PET-OMat-S (machine-learned potential) gives Hg2BiSbO6 (space group R-3) a shear modulus (Hill average) of 47.68 GPa, a Young's modulus (Hill average) of 126.3 GPa, an elastic constant C11 of 231.0 GPa, an elastic constant C12 of 119.0 GPa, an elastic constant C13 of 92.60 GPa and an elastic constant C33 of 112.8 GPa.
PET-OMat-S (machine-learned potential) gives monoclinic Cr3W6Ta2 (space group C2/m) a shear modulus (Hill average) of 102.3 GPa, a Young's modulus (Hill average) of 270.4 GPa, a Poisson's ratio (Hill average) of 0.321, a longitudinal speed of sound in a polycrystal of 4.945 km/s, a transverse speed of sound in a polycrystal of 2.538 km/s and an elastic Debye temperature of 340.1 K.
PET-OMAD-S (machine-learned potential) gives rhombohedral Pt4Ag3 (space group R3) a shear modulus (Hill average) of 50.96 GPa, a Young's modulus (Hill average) of 140.4 GPa, an elastic constant C11 of 272.2 GPa, an elastic constant C12 of 163.8 GPa, an elastic constant C13 of 144.7 GPa and an elastic constant C33 of 275.6 GPa.
SevenNet-l3i5 (machine-learned potential) predicts that ZrScNi7 (space group Cm) has a shear modulus (Hill average) of 63.17 GPa, a Young's modulus (Hill average) of 169.3 GPa, a Poisson's ratio (Hill average) of 0.340, a longitudinal speed of sound in a polycrystal of 5.762 km/s, a transverse speed of sound in a polycrystal of 2.834 km/s and an elastic Debye temperature of 404.7 K.
MACE-MPA-0 (machine-learned potential) gives RuP4 (space group C2221) a shear modulus (Hill average) of 85.03 GPa, a Young's modulus (Hill average) of 213.2 GPa, a Poisson's ratio (Hill average) of 0.254, a longitudinal speed of sound in a polycrystal of 7.341 km/s, a transverse speed of sound in a polycrystal of 4.217 km/s and an elastic Debye temperature of 557.8 K.
PET-OMat-S (machine-learned potential) gives cubic Fe6Al2O (space group Fm-3m) (remark: doubtful: the cell is unstable against strain in DFT) a shear modulus (Hill average) of 10.55 GPa, a Young's modulus (Hill average) of 30.07 GPa, an elastic constant C11 of 67.51 GPa, an elastic constant C12 of 65.78 GPa, an elastic constant C44 of 31.14 GPa and a Poisson's ratio (Hill average) of 0.424.
PBEsol predicts that monoclinic K2CN2 (space group C2/m) has a shear modulus (Hill average) of 14.35 GPa, a Young's modulus (Hill average) of 37.78 GPa, a Poisson's ratio (Hill average) of 0.316, a longitudinal speed of sound in a polycrystal of 4.874 km/s and a transverse speed of sound in a polycrystal of 2.527 km/s.
LDA predicts that trigonal MgHg3SSe3 (space group P3m1) has a shear modulus (Hill average) of 12.74 GPa, a Young's modulus (Hill average) of 35.94 GPa, an elastic constant C11 of 94.36 GPa, an elastic constant C12 of 64.97 GPa, an elastic constant C13 of 50.61 GPa and an elastic constant C33 of 85.16 GPa.
r2SCAN predicts that cubic HfVF6 (space group Fm-3m) has a shear modulus (Hill average) of 36.16 GPa, a Young's modulus (Hill average) of 95.30 GPa, an elastic constant C11 of 235.5 GPa, an elastic constant C12 of 12.91 GPa, an elastic constant C44 of 12.95 GPa and a largest spin moment on one atom of 2.690 μB.
rVV10 gives triclinic CH3N3O2Se (space group P-1) a shear modulus (Hill average) of 6.82 GPa, a Young's modulus (Hill average) of 17.96 GPa and a Poisson's ratio (Hill average) of 0.317.
MACE-MPA-0 (machine-learned potential) predicts that orthorhombic PtCuPO2 (space group Cmc21) has a shear modulus (Hill average) of 18.88 GPa, a Young's modulus (Hill average) of 51.59 GPa, a Poisson's ratio (Hill average) of 0.367, a longitudinal speed of sound in a polycrystal of 3.456 km/s, a transverse speed of sound in a polycrystal of 1.586 km/s and an elastic Debye temperature of 219.6 K.
SevenNet-0 (machine-learned potential) predicts that Zn2SnSiO6 (space group R3) has a shear modulus (Hill average) of 91.35 GPa, a Young's modulus (Hill average) of 237.8 GPa, an elastic constant C11 of 358.4 GPa, an elastic constant C12 of 162.6 GPa, an elastic constant C13 of 122.2 GPa and an elastic constant C33 of 286.0 GPa.